First-principles data

cesium manganese bromide (space group Pm-3m), at the lattice parameters of CsMnCl₃
functional: r2SCAN
theoretical band gap: 3.14 eV

C₂H₁₂F₆N₆Ti (space group C2/m)
functional: sX-LDA
theoretical band gap: 4.04 eV

Pt₂Co₂GeSi₃ (space group Pm), shear strain of +1.8% between the [001] and [010] directions
functional: r2SCAN
theoretical band gap: 0.00 eV

CoNiMn₂ (space group P-6m2), at the lattice parameters of CoNiPt₂
functional: r2SCAN
theoretical band gap: 0.00 eV